Simulation summary

- orthorhombic silver tantalum fluoride (Ag5Ta3F20) (Cmm2): HSE06 V/N 16.0 Å³/atom
- Si2B2O7 (Pmn21), temperature: 300: Boltzmann equation in PET-MAD, on a structure that the potential relaxed and DFT didn't direction-averaged lattice thermal conductivity at 300 K from the phonon BTE with a machine-learning interatomic potential 18.40 W m-1 K-1, lattice thermal conductivity along the most conductive direction at 300 K from the Boltzmann transport equation with a machine-learned potential 20.81 W m-1 K-1, lowest principal lattice thermal conductivity (LTC) at 300 K from a phonon BTE calculation with a machine learning potential (MLP) 14.56 W m-1 K-1, max-to-min anisotropy ratio of the phonon thermal conductivity at 300 K from BTE calculations with a machine-learned force field 1.43, mean lattice contribution to the thermal conductivity at 300 K with all elements monoisotopic (Boltzmann equation, machine-learnt potential) 18.52 W m-1 K-1, mode-averaged relative phonon linewidth ⟨Γ/ω⟩ (MLFF + BTE, 300 K) 0.85 %
- trigonal magnesium tin telluride (MgSn2Te3) (P-3m1): r²SCAN+rVV10 magnetic moment per atom 0.00 μB/atom
- monoclinic Ca1 S2 Se2 Sn1 Sr2 (Cm): r²SCAN+rVV10 magnetic moment per atom 0.00 μB/atom